| Formula | Case | Method | Result |
|---|---|---|---|
| m-hafnia | Ca_Hf–W_Hf pair, -1 charge state, S = 1/2, symmetry close to C1 | r2SCAN on HSE06 geometries | N↑ − N↓ summed over all Ca atoms 0.00 electrons; N↑ − N↓ summed over all Hf atoms 0.04 electrons; N↑ − N↓ summed over all O atoms 0.23 electrons; N↑ − N↓ summed over all W atoms 0.73 electrons |
| cubic yttria | Ca_Y–N_O pair, +2 charge state, total spin 1, Y site with 6 bonds to O averaging 2.28 Å, approximate point group C1 | DD-PBE0 on HSE06 geometries | N↑ − N↓ summed over all Ca atoms 0.02 electrons; N↑ − N↓ summed over all N atoms 1.32 electrons; N↑ − N↓ summed over all O atoms 0.62 electrons; N↑ − N↓ summed over all Y atoms 0.04 electrons |
| wurtzite gallium(III) nitride | Ca_Ga–Mg_Ga pair, net charge 0, spin quantum number 1, approx. C1 local symmetry | DD-PBE0 on HSE06 geometries | N↑ − N↓ summed over all Ca atoms 0.09 electrons; N↑ − N↓ summed over all Ga atoms -0.03 electrons; N↑ − N↓ summed over all Mg atoms 0.00 electrons; N↑ − N↓ summed over all N atoms 1.95 electrons |